clean copper (111) surface, reaction [C2H3O2]* + HfCp2Cl2 → Cl* + [C2H3O2]Hf(C5H5)2Cl* (HfCp2Cl2 = dichlorobis(cyclopentadienyl)hafnium) at a full inhibitor layer of acetic acid (bound by AcOH → C2H3O2* + ½ H2; 6.7 per nm²), 1.48 nm² of surface per supercell by r2SCAN+rVV10 (remark: a surface atom is drawn up, over an unknown barrier; an unconfirmed saddle) → transition-state Hf–O distance (reacting atoms) 3.01 Å, transition-state Hf–Cl distance (reacting atoms) 2.46 Å, transition-state Cl–Cu distance (reacting atoms) 4.15 Å
(0001)-oriented Ru with a (2×2) superstructure of hcp-bound O (one O per four surface Ru atoms), reaction RuO4 → RuO3* + O*, A = 1.01 nm², P = 10 Pa by transition-state theory on rev-vdW-DF2//r2SCAN+rVV10 (remark: this method missed its lab check on sticking probabilities; a lower, reacted state exists; its electronic state is in doubt; the product can fall back, so it assumes a further step that takes 1 s) → log10 of the net rate per site in s⁻¹ at 150 °C, ignoring competing reactions -1.8, log10 of the net rate per site in s⁻¹ at 250 °C, ignoring competing reactions -1.4, log10 of the net rate per site in s⁻¹ at 350 °C, ignoring competing reactions -1.2, log10 of the net rate per site in s⁻¹ at 450 °C, ignoring competing reactions -1.0
monoclinic HfO₂, Se replacing O, 4-fold Hf-coordinated O site, mean distance 2.20 Å, total magnetic moment 1 μB for q = +5 and 0 μB for q = +4 by DD-r2SCAN (remark: it has rearranged away from the named sites; one charge is never the lowest (negative U); an unsure charge correction; the host also self-traps holes; such values missed their lab check) → vertical absorption energy for exciting a valence band electron to the defect at charge +5 1.42 eV
alpha-quartz O₂Si, Hf-F pair (Hf(Si)–Fᵢ), charge -1, atom: O with 1 Si at 1.58 Å and 1 Hf at 1.97 Å, 2.0 Å from the defect by r2SCAN ΔSCF (remark: such values missed their lab check) → ΔEB(O 1s) relative to the perfect crystal -2.54 eV, initial-state contribution to the O 1s core-level shift relative to the perfect crystal -2.04 eV, final-state contribution to the O 1s core-level shift relative to the perfect crystal -0.50 eV
gas-phase dissociation MoCl4(OtBu) → MoCl4 + OtBu by PBE0-D3(BJ)//ωB97X-D3(BJ) (remark: not checked against measurements) → 0 K bond dissociation energy 2.40 eV
short-circuited TaN(110)/Hf₀.₅Zr₀.₅O₂(001)/TaN(110) capacitor with a ferroelectric Pca2_1 film, 8 cation planes thick, ordered alloy, rock-salt TaN strained to fit the film, abrupt single-domain model, polarization counted from cubic fluorite, planes counted from the interface that the polarization points away from by r2SCAN+rVV10 (remark: not checked against measurements) → polar cation–anion off-centring along the film normal in cation layer 2 0.21 Å, polar cation–anion off-centring along the film normal in cation layer 3 0.25 Å, polar cation–anion off-centring along the film normal in cation layer 4 0.25 Å, polar cation–anion off-centring along the film normal in cation layer 5 0.25 Å, polar cation–anion off-centring along the film normal in cation layer 6 0.25 Å, polar cation–anion off-centring along the film normal in cation layer 7 0.26 Å
(001) CuCl₂ surface, reaction Cu* + NH3(g) → Cu(NH3)* at a top Cu atom (originally bonded to 4 Cl), periodic surface cell, 1.67 nm² in area by RPBE//r2SCAN+rVV10 (remark: not checked against measurements; a lower magnetic state may exist; its electronic state is in doubt) → reaction energy ΔE for taking up the ligand 0.13 eV
the aqueous cleavage of the Si-N bond of Si(OSiH3)2(OH)-NHSiH3 (a cluster model of silicon oxynitride) by HF, 3 further explicit waters, etchant at 1 mol/L, associative path by ωB97M-V/SMD//B3LYP-D4 (remark: this method missed its lab check) → relative electronic energy of the product complex (separated reactants set to zero) -72.6 kJ/mol
gas-phase reaction Fe(acac)3 + NH3 → Fe(NH2)(acac)2 + Hacac, acac: acetylacetonato by PBE0-D3(BJ) (remark: not checked against measurements; the saddle lies below the separated products; a ground state's spin is unsure; a lower saddle may have been missed; the barrier from the reactants' complex may be much higher) → one-step activation enthalpy at 298 K relative to the separated reactants 64.3 kJ/mol, entropic term ΔS‡ of the one-step barrier at 298 K and 1 bar, measured from separated reactants -150 J/(mol K)
amorphous InGaZnO4 (cooled at 270 K/ps), Ga atom (bonded to 6 O; 2.80 Å from the defect) at interstitial H (charge -1; as a hydroxyl; nearest metals Zn at 2.5 Å, Ga at 2.8 Å, In at 2.9 Å, Zn at 3.0 Å and Ga at 3.1 Å) by LAK on r2SCAN geometries (remark: such values missed their lab check; a learned potential made the glass; metals trap two of the electrons, and in HSE06 such forms are almost never as stable as charge +1; includes a lasting rearrangement of the glass) → ⁷¹Ga quadrupolar coupling constant C_Q -21.0 MHz
polar orthorhombic (Pca21) HfO₂ with Mg on 3.12% of the cation sites and compensating vacancies on 1.56% of the O sites, biaxially strained (+1%) (001) film, single Hf₃₁MgO₆₃ SQS, coherent polarization reversal through the tetragonal structure by DFT (PBEsol) (remark: not checked against measurements; the tetragonal structure is distorted) → polarisation switching barrier 65.5 meV per formula unit, E_reversed − E_initial (dopants fixed in place) 7.9 meV per formula unit, spontaneous polarization Ps (half the switched charge along c) 47.4 μC/cm²
gaseous TaClBr3, name: tribromochlorotantalum by r2SCAN-D4//ωB97X-D3(BJ) (remark: not checked against measurements) → vertical ionization energy 7.12 eV, adiabatic ionization energy 6.82 eV, vertical electron affinity (VEA) 1.69 eV, AEA 1.92 eV, vertical detachment energy (VDE) of the anion 2.27 eV
[Ni(NH₃)₂(H₂O)₄]2+ cation in aqueous media, spin-1 octahedral complex by ωB97M-V/SMD//B3LYP-D4 with no outer waters → IAO net charge q(Ni) 1.37 e, mean charge on an ammine (NH3) ligand from intrinsic atomic orbital analysis 0.14 e, mean net charge per inner-sphere water molecule in the intrinsic atomic orbital basis 0.09 e, q_IAO(most positive H) 0.432 e, atomic spin population of nickel 1.75
organosilica glass (SiCOH) with Si:CH3 = 3:2 (model composition Si₂₇C₁₈O₄₅H₅₄), reaction Si-O + H2S → Si-SH + H-O of one molecule with one Si-O bond, at one 1.62 Å bond picked as typical, with the attacked Si bonded to 3 O and 1 C, and the leaving O to 2 Si at an angle of 150° to the bond, before the molecule comes by r2SCAN+rVV10 (remark: the glass is a bond-switching model) → net atomic charge on the attacked Si (Bader) 3.16 e, net Bader charge on the departing O -1.64 e
H₂PO₄⁻-assisted hydrolysis of the Si–N bond in Si(NHSiH₃)₂(OH)-NHSiH₃ (a silicon nitride cluster model) in aqueous solution, extra explicit waters: 3, etchant: 1 M, mechanism: associative by ωB97M-V/C-PCM//B3LYP-D4 (remark: this method missed its lab check; ωB97M-V's Si-N barriers are far below those from measured etch rates) → maximum Gibbs energy rise from the reactants or any minimum to a later transition state at 25 °C 82.1 kJ/mol, per-bond log10 TST rate (rate in s⁻¹) for 1 M etchant at T = 25 °C -1.6
gas-phase reaction CH3N(CH3)CHO → CH3N(CH3)CO + H by ωB97M(2)//PBE0-D3(BJ) (remark: not checked against measurements) → heat of reaction, ΔH, at 298 K 393.8 kJ/mol